Computed values

compound & space group & system & theory & remark & result \\
\hline
gas-phase dissociation WMe3 → WMe2 + CH3 & - & - & r2SCAN-D4//ωB97X-D3(BJ) & not checked against measurements & ΔE_diss(0 K) 2.87 eV \\
nickel disilicide & Fm-3m, cubic & free-standing [110] NW (diameter 0.47 nm), 5-atom Ni2Si3 repeat unit, axial transport at 300 K & RPBE on rescaled r2SCAN geometries & not checked against measurements; its moments gain little, and may vanish with more k-points & ballistic Landauer conductance at μ − E_F = -0.2 eV 3.17 G₀; ballistic Landauer conductance at μ − E_F = -0.1 eV 3.33 G₀; ballistic Landauer conductance at μ − E_F = +0.1 eV 1.90 G₀; ballistic Landauer conductance at μ − E_F = +0.2 eV 1.06 G₀ \\
scandium trialuminide & Pm-3m, cubic & Hf_Sc at the (111) SISF, 1/3[-1-12] translation across the fault plane & r²SCAN & - & net atomic charge of Hf from Bader analysis, site nearest the fault plane 0.82 e; nearest-neighbor distance of Hf on the site nearest the fault plane 2.879 angstrom; Bader charge on Hf in the bulk-like region far from the fault 0.76 e; nearest-neighbor distance of Hf far from the fault 2.89 angstrom; relaxation volume far from the fault -2.0 Å³ \\
Cl at the coincidence interface of Cu(111) with Ta-terminated rock-salt TaN(111) & - & one solute atom per 0.72 nm², matched at 13:9 surface cells, rotated by 13.9°, TaN strained by -2.3% and -2.3% & RPBE & not checked against measurements; an idealized interface, with no sites tried inside the TaN; the partner has distorted & energy change on moving the solute from a substitutional site in bulk Cu to the most stable segregation site -0.44 eV \\
diamond-cubic germanium & Fd-3m, cubic & Cl_i, optimal growth conditions for doping, Cl at -1.37 eV on a chemical-potential scale where the pure element is 0 & r2SCAN with HSE06 band edges + a hydrogenic model with r2SCAN's band mass & an unsure finite-size correction; a lower state may be missing; not checked against measurements & E_f(q = 0, E_F = E_VBM) 3.65 eV \\
F atom elimination from CoF(NH2) upon gas-phase electron capture to leave the Co(NH2)⁻ anion & - & - & r2SCAN-D4//ωB97X-D3(BJ) & not checked against measurements; an electronic state is unsure & 0 K thermochemical threshold energy 4.52 eV \\
gas-phase dissociation SbPhCl2⁺ → SbPhCl + Cl⁺ & - & - & ωB97M-V//ωB97X-D3(BJ) & not checked against measurements & dissociation energy (T = 0 K) 7.35 eV \\
first TS of Ga-O cleavage (Ga2O3 cluster model GaF2(H2O)-OGa(OH)2(H2O), etchant HF with H3O⁺, aqueous) & - & 3 further explicit waters, etchant at 1 mol/L, its parts already together, a path on which the metal first binds the new group; at this point: Ga-F forms and H transfer & ωB97M-V/SMD//B3LYP-D4 & - & bond order (Wiberg) of the Ga–O linkage to the departing fragment 0.52; charge of the central Ga in Knizia's intrinsic atomic orbital scheme 1.50 e; leaving O atom charge (IAO) -0.80 e; Wiberg bond index of the forming Ga–F bond 0.11 \\
m-ZrO2 (-111) slab in vacuum (P21/c, 5 cation layers) & - & after adsorption of 1 H2O per 44 Å² on each of the two surfaces & r2SCAN+rVV10 & not checked against measurements; sensitive to the arrangement of H; the k-mesh can miss a band edge & IP (average of both sides) 6.50 eV; EA (average of both surfaces) 2.28 eV; theoretical E_g (counting any surface states) 4.22 eV \\
native tungsten oxide, modeled as amorphous WO3 with 4.1 OH groups per nm², relative to amorphous SiO2 with 4.1 OH groups per nm² & - & initial uptake of bis(cyclopentadienyl)dimethylhafnium with no inhibitor, p_precursor = 10 Pa & transition-state theory on optB88-vdW//r2SCAN+rVV10 (no better than guessing on published processes) & r2SCAN+rVV10 missed its lab check on sticking probabilities; first steps on ideal surfaces, not a film's selectivity; one patch of a glass that a learned potential made; the slab has a lower form; this approach missed its lab check on selectivity & log10 of the uptake rate ratio, surface-oxidized W versus SiO2, 150 °C 0.0; log10 of the uptake rate ratio, surface-oxidized W versus SiO2, 250 °C 0.0; log10 of the uptake rate ratio, surface-oxidized W versus SiO2, 350 °C 0.0 \\
a single Ru adatom on one layer of pseudomorphic W on Ta(110) & - & - & transition-state theory on RPBE with r2SCAN+rVV10's prefactor & not checked against measurements; the added element's arrangement is assumed & per-path rate constant for hopping in the lowest-barrier direction at 25 °C 0.068 s⁻¹; per-path rate constant for hopping in the lowest-barrier direction at 100 °C 30 s⁻¹; per-path rate constant for hopping in the lowest-barrier direction at 250 °C 31000 s⁻¹; per-path rate constant for hopping in the lowest-barrier direction at 400 °C 1.5e+06 s⁻¹ \\
a-Ga2O3 & - & O atom (bonded to 4 Ga; 2.21 Å from the defect) at an O vacancy holding two H (charge 0; as two H on metals; the missing O was bonded to 3 Ga; nearest metals Ga at 1.7 Å, Ga at 1.9 Å, Ga at 2.1 Å, Ga at 2.9 Å and Ga at 3.2 Å) & HSE06 on r2SCAN geometries & such values missed their lab check; a learned potential made the glass & nuclear quadrupole coupling constant C_Q of ¹⁷O 3.95 MHz \\
CH3C(CH2)NC(CH3)NC(CH2)CH2* dissociation to CH2C(CH2)NC(CH3)NC(CH2)CH2* + H* on Ni-terminated δ-Ni2Si(100) (cell axes ordered b < a < c) & - & - & harmonic transition-state theory on optB88-vdW//rev-vdW-DF2 & the same calculation in rev-vdW-DF2 missed its lab check on barriers & log10 of the forward rate coefficient in s⁻¹ at 200 °C 5.2; log10 of the forward rate coefficient in s⁻¹ at 300 °C 6.5; log10 of the forward rate coefficient in s⁻¹ at 400 °C 7.4; log10 of the backward rate constant in site⁻¹ s⁻¹ at 300 °C and unit coverages 8.6 \\
zinc-blende GeSi & F-43m & La on Ge's site, ordered model, charge -1, La relaxed off the site, like an interstitial beside a vacancy & r²SCAN & rough, as an atom is too loosely held to be harmonic & spring constant for stretching between lanthanum and each of the 2 closest silicon atoms adjacent to it or to its initial position 6.4 eV/Å²; k_stretch(La–Si) for the 3rd closest Si to La among those adjacent to it or to its initial site 3.9 eV/Å²; longitudinal spring constant between lanthanum and its 4th nearest silicon atom among the neighbors of its relaxed and initial positions 3.8 eV/Å²; longitudinal spring constant between lanthanum and its nearest germanium atom among the neighbors of its relaxed and initial positions 3.0 eV/Å² \\
fcc Al(111) with 3.6 Cl atoms per nm², deposited at random and annealed & - & mean of 2 samples, 111 Å² surface cell & r2SCAN + Boltzmann transport & this method missed its lab check & diffuse scattering fraction 1 - p (0 for specular scattering) 0.630; (ρ − ρ_bulk)·d per surface of a thick film 5.97 μΩ cm nm \\
SrTiO3 (perovskite, 8 f.u.) with 1 Y-for-Ti and 1 Ta-for-Ti substitutions & - & most stable of the configurations tested, unstressed, P1 space group & DD-PBE0 on r2SCAN+rVV10 geometries & not checked against measurements & theoretical E_g 3.80 eV \\
N on O's site in amorphous In-Ga-Zn oxide (In:Ga:Zn = 1:4:1) & - & at an O site originally bonded to Ga at 1.88 Å, Ga at 1.89 Å, Ga at 2.00 Å & HSE06 (relaxed in HSE06) & a learned potential made the glass; not checked against measurements, and a related check on crystals missed; one site in one model; may include the glass's own relaxation & transition level ε(-1/0) measured down from the CBM 1.65 eV; transition level ε(-1/0) measured from the VBM 1.42 eV \\
reaction CoOCl(g) + e⁻ → CoCl⁺(g) + O⁻(g) + e⁻ & - & - & B2GP-PLYP-D3(BJ)//ωB97X-D3(BJ) & not checked against measurements & 0 K thermochemical threshold energy 11.71 eV \\
titanium impurity at the CSL Σ9 (221)[1-10] symmetric tilt boundary in fcc rhodium & - & A = 0.87 nm² per solute & r²SCAN & only its sign was checked against measurements; the host has moments that may be an artifact & free-surface minus interface segregation energy per solute atom (Rice-Wang, negative = embrittling), with the most stable site on either fracture surface -0.26 eV; change in work of separation per unit area (solute at its most stable site on either fracture surface) -0.05 J m-2 \\
a-InGaZnO4 & - & O atom (bonded to 2 Ga and 2 Zn; 2.83 Å from the defect) at an O vacancy (charge 0; the missing O was bonded to 1 In and 2 Ga; nearest metals Ga at 1.6 Å, Ga at 1.8 Å, In at 2.3 Å, Zn at 2.9 Å and Zn at 3.0 Å) & r²SCAN & not checked against measurements; a learned potential made the glass; with the core hole its sign may differ & O 1s XPS binding energy shift (initial-state approximation) referenced to the mean of all O sites in the defect-free film 0.09 eV; initial-state chemical shift of the O 1s XPS binding energy from the same atom's defect-free value 0.19 eV \\
amorphous In-Zn oxide (In:Zn = 1:3) & - & O atom (bonded to 1 In and 3 Zn; 3.83 Å from the defect) at interstitial H (charge +1; as a hydroxyl; nearest metals Zn at 2.2 Å, Zn at 2.3 Å, In at 2.7 Å, In at 2.8 Å and Zn at 2.9 Å) & r²SCAN & not checked against measurements; a learned potential made the glass; without the cell's charged background, about 0.2 eV higher per unit of positive charge; with the core hole its sign may differ & O 1s XPS binding energy shift (initial-state approximation) referenced to the mean of all O sites in the defect-free film 0.16 eV; initial-state chemical shift of the O 1s XPS binding energy from the same atom's defect-free value 0.05 eV \\
V_O near the SiO2/Si0.75Ge0.25(001) interface, Si0.75Ge0.25 strained to Si & - & 2.0 Å into the amorphous SiO2 from interface 1, total charge 0, reaction: Si-Si + H2 → Si-H + H-Si & RPBE & one path at one site in one model; may include a change elsewhere in the stack; the reactants have a lower arrangement; not checked against measurements & initial-state energy on the reaction path, measured from the bare neutral site and isolated H2 0.58 eV \\
amorphous HfO2 on monolayer WS2 & - & O atom (bonded to 2 Hf at 1.94 to 1.99 Å with an angle of 110°; 0.0 Å from the defect's centre; 1.2 Å into the amorphous HfO2 from the interface) at an O dangling bond (backed by two Hf) (charge -1; 1.2 Å into the amorphous HfO2 from the interface) in a stack & r2SCAN ΔSCF on HSE06+D3(BJ) geometries & atoms' shifts narrowly missed their lab check; one small model of the interface & O 1s core-level shift (CLS) referenced to the same atom in the defect-free cell -2.51 eV \\
Si3N4 (amorphous) & - & one Ne atom, at the minimum-energy site of one simulation cell, centre 2.43 Å from the closest atom of the guest-free glass, closest contact Ne···N = 2.50 Å & rev-vdW-DF2 on r2SCAN+rVV10 geometries & not checked against measurements; a learned potential made the glass & solution energy E_sol (gas-phase reference, negative = bound) 0.43 eV \\
Sc-doped wurtzite GaN with Sc on 25% of cation sites & - & stress-free, Ga36Sc12N48 SQS supercell, one configuration & DFT-LDA & not checked against measurements & static k value perpendicular to the c-axis at fixed strain 10.66; static dielectric constant along c at fixed strain 12.82 \\
calcium-doped Hf0.5Zr0.5O2, antipolar orthorhombic phase (Pbca), 3.12% of cation sites doped, 1.56% of oxygen sites vacant as compensation & - & in-plane lattice fixed to the polar phase's (001) plane at -1% biaxial strain, most stable orientation of this phase, one Zr16Hf15CaO63 special quasirandom structure & GGA-PBEsol & not checked against measurements & energy above the polar Pca2_1 film -16.4 meV per formula unit \\
As–As pair (neutral atoms, isolated) & - & lowest-energy electronic solution found, vs. two non-interacting atoms & scalar-relativistic ωB97M-V & not checked against measurements & potential energy of interaction with the atoms 1.2 Å apart 46.32 eV; potential energy of interaction with the atoms 1.3 Å apart 28.51 eV; potential energy of interaction with the atoms 1.4 Å apart 16.58 eV; potential energy of interaction with the atoms 1.5 Å apart 8.614 eV; potential energy of interaction with the atoms 1.6 Å apart 3.377 eV; potential energy of interaction with the atoms 1.8 Å apart -1.967 eV \\
gaseous SiMe3(StBu) & - & name: (tert-butanethiolato)trimethylsilane & r2SCAN-D4//ωB97X-D3(BJ) & not checked against measurements & vertical ionization potential 8.16 eV; ionization energy (adiabatic) 7.91 eV; adiabatic electron affinity (AEA) with the anion as a loose complex of fragments 0.31 eV; vertical detachment energy of the anion (weakly bound fragments) 2.65 eV \\
bond-breaking attack by aqueous F⁻, with NH4⁺ present, on the Si–C bond of the low-k SiOCH model cluster SiF3–CH3 & - & associative mechanism, 3 additional explicit waters, preformed etchant complex at 1 mol/L & DLPNO-CCSD(T)/CBS//B3LYP-D4 plus ωB97M-V/SMD solvation & this method missed its lab check & ΔG of the product complex vs. separated reactants (25 °C) -104.9 kJ/mol \\
gaseous InCl(OiPr) & - & name: chloro(isopropoxo)indium & ωB97M-V//ωB97X-D3(BJ) & - & ΔE for anion relaxation from the neutral equilibrium structure -0.69 eV \\
gaseous nBuNH2 & - & name: butylamine & B2GP-PLYP-D3(BJ)//ωB97X-D3(BJ) & - & vertical ionization potential 9.25 eV; ionization energy (adiabatic) 8.56 eV \\
a-InGaZnO (In:Ga:Zn = 1:2:1) & - & O atom (bonded to 2 In, 1 Ga and 1 Zn; 2.60 Å from the defect) at an O vacancy (charge 0; the missing O was bonded to 3 In and 1 Ga; nearest metals In at 1.3 Å, Ga at 2.0 Å, In at 2.4 Å, In at 2.5 Å and Zn at 3.1 Å) & r²SCAN & not checked against measurements; a learned potential made the glass; with the core hole its sign may differ & O 1s XPS binding energy shift (initial-state approximation) referenced to the mean of all O sites in the defect-free film 0.64 eV; initial-state chemical shift of the O 1s XPS binding energy from the same atom's defect-free value 0.06 eV \\